Simulation summary

We ran the study of doping limits (r²SCAN, against HSE06's band edges) on YCuTh2O5S (P4/nmm) and found that its p-type doping limit above the valence-band top is 0.40 eV.
We ran the study of doping limits (r²SCAN, against HSE06's band edges) on monoclinic sodium scandium tin sulfide Na2Sc2SnS6 (C2/m) and found that its p-type doping limit above the valence-band top is 1.15 eV, its n-type doping limit below the conduction-band bottom is 0.42 eV and its lower doping limit is 0.42 eV.
We ran the study of doping limits (r²SCAN+rVV10, against HSE06's band edges) on monoclinic Cu2CaNa2Ge2Se6 (C2) and found that its p-type doping limit above the valence-band top is 0.88 eV, its n-type doping limit below the conduction-band bottom is 1.18 eV and its lower doping limit is 0.88 eV.
We ran the study of doping limits (r²SCAN, against HSE06's band edges) on tetragonal ordered LiMg6In0.5Ga0.5S8 (P4/mmm) and found that its p-type doping limit above the valence-band top is 1.06 eV, its n-type doping limit below the conduction-band bottom is 1.06 eV and its lower doping limit is 1.06 eV.
We ran the study of doping limits (r²SCAN+rVV10, against HSE06's band edges) on GeSi4Cl2 (P-3m1) and found that its p-type doping limit above the valence-band top is -1.00 eV and its n-type doping limit below the conduction-band bottom is -0.31 eV.
We ran the study of doping limits (r²SCAN+rVV10, against HSE06's band edges) on HgCdAs4 (Pc) and found that its p-type doping limit above the valence-band top is -0.13 eV.
When orthorhombic potassium magnesium selenide K2MgSe2 (Ibam) is calculated with the study of doping limits (r²SCAN+rVV10, against HSE06's band edges), the p-type doping limit above the valence-band top is 0.06 eV and the n-type doping limit below the conduction-band bottom is -0.15 eV.
We ran the study of doping limits (r²SCAN, against HSE06's band edges) on triclinic zinc gallium sulfide Zn2Ga2S5 (P1) and found that its p-type doping limit above the valence-band top is 0.98 eV, its n-type doping limit below the conduction-band bottom is 1.15 eV and its lower doping limit is 0.98 eV.